DFT results

* ScAuGe(10-10) (P63mc, No. 186), terminated by half a layer of Sc, with AuGe beneath: r2SCAN meta-GGA tensile surface stress averaged over directions -0.8 N/m
* Pt5ZnAs (P4/mmm), (100) surface, ending in half a plane of Pt2Zn over Pt3As: r2SCAN meta-GGA tensile surface stress averaged over directions 1.7 N/m
* Sm9Ga4 (I4/m), (001) surface, ending in Sm9Ga4 over Sm9Ga4: r2SCAN meta-GGA tensile surface stress averaged over directions 1.2 N/m
* Sc5As4Te(011) (Immm, No. 71), terminated by half a layer of Te, with Sc beneath: r2SCAN meta-GGA tensile surface stress averaged over directions 1.0 N/m
* NiAs-type titanium monoantimonide(10-12) (P63/mmc, No. 194), Sb-terminated, with 2 Ti beneath: r2SCAN meta-GGA tensile surface stress averaged over directions 1.0 N/m
* Zr3AlN (Cmcm), (010) surface, ending in half a plane of Al over 2 Zr: r2SCAN meta-GGA tensile surface stress averaged over directions 2.6 N/m
* MgHgSe2 (P3m1), (11-20) surface, ending in MgHgSe2 over MgHgSe2: r²SCAN+rVV10 tensile surface stress averaged over directions 0.4 N/m
* CsCeSiS4 (Pnma), (110) surface, ending in S (out of 3 S) over Cs, 2 S (out of 3 S), Si, CeS, CeS, Si and 3 S: r²SCAN+rVV10 tensile surface stress averaged over directions -0.1 N/m
* CeNiGa2(131) (Cmmm, No. 65), Ni-terminated, with Ga beneath: r2SCAN meta-GGA tensile surface stress averaged over directions 0.1 N/m
* Ag2MnCr2Se6 (C2/m), (010) surface, ending in CrSe2 over Ag: r2SCAN meta-GGA tensile surface stress averaged over directions 0.8 N/m
* Nb2RuB2(100) (P4/mnc, No. 128), terminated by half a layer of Ru, with 2 B beneath: r2SCAN meta-GGA tensile surface stress averaged over directions 4.9 N/m
* PrPtAl(001) (Pnma, No. 62), Pr-terminated, with Pt beneath: r2SCAN meta-GGA tensile surface stress averaged over directions 2.8 N/m
* ZnIn2SnSb4 (I-42m), (101) surface, ending in half a plane of Zn over Sb: r²SCAN+rVV10 tensile surface stress averaged over directions 0.2 N/m
* LaScGa2Al2(10-10) (P-3m1, No. 164), terminated by half a layer of LaSc, with GaAl beneath: r2SCAN meta-GGA tensile surface stress averaged over directions 0.9 N/m
* FeAl2 (Fddd), (111) surface, ending in Al over Al and Fe: r2SCAN meta-GGA tensile surface stress averaged over directions 3.3 N/m
* wurtzite indium antimonide(21-30), InSb-terminated, with InSb beneath: r²SCAN+rVV10 tensile surface stress averaged over directions 0.4 N/m
* SmZnTl(11-24) (P63/mmc, No. 194), SmZnTl-terminated, with SmZnTl beneath: r2SCAN meta-GGA tensile surface stress averaged over directions 0.5 N/m
* TaNb2C3 (C2/m), (131) surface, ending in TaNb2C3 over TaNb2C3: r2SCAN meta-GGA tensile surface stress averaged over directions 4.2 N/m
* wurtzite gallium arsenide(10-10) (P63mc, No. 186), GaAs-terminated, with GaAs beneath: r2SCAN meta-GGA tensile surface stress averaged over directions 0.5 N/m
* Ca2AuSi2(010) (C2/m, No. 12), Ca2AuSi2-terminated, with Ca2AuSi2 beneath: r2SCAN meta-GGA tensile surface stress averaged over directions 0.7 N/m
* SrZn5 (P6/mmm), (10-10) surface, ending in half a plane of SrZn over Zn: r2SCAN meta-GGA tensile surface stress averaged over directions 1.0 N/m
* MoZn7(100) (Fm-3m, No. 225), terminated by half a layer of Zn, with MoZn3 beneath: r2SCAN meta-GGA tensile surface stress averaged over directions 1.3 N/m
* EuBi2S4 (Pnma), (001) surface, ending in S over BiS: r2SCAN meta-GGA tensile surface stress averaged over directions -0.5 N/m
* Ca2In(001) (Pnma, No. 62), Ca-terminated, with In beneath: r2SCAN meta-GGA tensile surface stress averaged over directions 0.6 N/m
* NaPt3B (P6/mmm), (10-11) surface, ending in half a plane of Na over 3 Pt: r2SCAN meta-GGA tensile surface stress averaged over directions 1.5 N/m
* AgMgSn2Te4 (P2/m), (100) surface, ending in half a plane of AgMg over 2 Te: r²SCAN+rVV10 tensile surface stress averaged over directions -0.7 N/m
* magnesium tungstate (MgWO4) (P2/c, No. 13), (11-1) face, O-terminated, with O and MgWO2 beneath: r2SCAN meta-GGA tensile surface stress averaged over directions 0.8 N/m
* K2HgO2(001) (I4/mmm, No. 139), K-terminated, with O beneath: r2SCAN meta-GGA tensile surface stress averaged over directions 0.7 N/m
* Mg13Al14(310) (Im-3m, No. 229), Al-terminated, with 2 Al (out of MgAl3), Mg, Mg2Al2, MgAl (out of MgAl3) and 2 Mg beneath: r2SCAN meta-GGA tensile surface stress averaged over directions 0.8 N/m
* MgH4C4O6(110) (C2/c, No. 15), H-terminated, with O beneath: r2SCAN meta-GGA tensile surface stress averaged over directions 0.1 N/m
* Bi2InS4Cl (C2/m), (20-3) surface, ending in S over half a plane of Cl, S and Bi: r²SCAN+rVV10 tensile surface stress averaged over directions 0.5 N/m
* Heusler Ni2TaGa(100), terminated by half a layer of Ni, with TaGa beneath: r2SCAN meta-GGA tensile surface stress averaged over directions 3.2 N/m